crystal, symmetry, case, method, remark, result
wurtzite zinc(II) oxide, -, "iron in an interstitial position (Fe_i), charge +2, 4 unpaired electrons, no free-carrier scattering, 1e20 defects/cm³", PBEsol (partly with r²SCAN force constants) + T-matrix and Boltzmann transport, the same calculation in r2SCAN missed its lab check on dopants that give free carriers; the defect's scattering is probably a little low; leaves out scattering by the defect's spin or reorientation; sensitive to a small gap between the defect's levels, phonon thermal conductivity normal to the c-axis at 300 K 26.9 W/m·K; κ_ph(300 K) along c 26.8 W/m·K
ZrB2, P6/mmm, interstitial Si, PBEsol on r²SCAN geometries, not checked against measurements; may not be converged with the cell's size; it pushes an atom of B off its site, heat of solution of Si from bulk silicon 7.29 eV